Calculated properties

We ran r2SCAN+U on monoclinic Cu1 F3 Fe1 O1 [C2/m, No. 12] and found that its maximum local moment m_max is 3.92 μ_B, its spontaneous magnetization is 0.69 T and its lowest energy among non-FM spin configurations, referenced to FM is -22 meV per magnetic atom.
When triclinic Ga2 Mn5 Ni1 O12 [P1̄, No. 2] is calculated with DFT (r2SCAN), the maximum local moment m_max is 4.19 μ_B, the spontaneous magnetization is 0.42 T and the lowest energy among non-FM spin configurations, referenced to FM is -41.1 meV per magnetic atom.
We ran DFT (r2SCAN) on monoclinic Li2 Mo3 Na5 O10 [C2/m, No. 12] (remark: the magnetic order is undecided) and found that its maximum local moment m_max is 0.50 μ_B and its spontaneous magnetization is 0.00 T.
We ran DFT (r2SCAN) on cubic Cr4 Cu1 Ni1 S8 [F4̄3m, No. 216] and found that its maximum local moment m_max is 2.67 μ_B, its spontaneous magnetization is 0.44 T and its abs(P(E_F)) is 60 %.
We ran r2SCAN+U on NaLiCrO3 [Fddd] and found that its maximum local moment m_max is 1.71 μ_B, its spontaneous magnetization is 0.00 T and its lowest energy among non-FM spin configurations, referenced to FM is -8 meV per magnetic atom.
We ran DFT (r2SCAN) on monoclinic Ba2 Cu1 O6 Te1 [C2/m, No. 12] and found that its maximum local moment m_max is 0.64 μ_B, its spontaneous magnetization is 0.00 T and its lowest energy among non-FM spin configurations, referenced to FM is -10 meV per magnetic atom.
We ran DFT (r2SCAN) on rhombohedral Gd2 Lu1 Pt2 [R3̄, No. 148] (remark: the magnetic order is undecided) and found that its maximum local moment m_max is 7.16 μ_B, its spontaneous magnetization is 1.47 T, its abs(P(E_F)) is 9 % and its lowest energy among non-FM spin configurations, referenced to FM is 4 meV per magnetic atom.
When Ta2VO4 [Pnnm] is calculated with DFT (r2SCAN), the maximum local moment m_max is 2.16 μ_B, the spontaneous magnetization is 0.00 T and the lowest energy among non-FM spin configurations, referenced to FM is -169 meV per magnetic atom.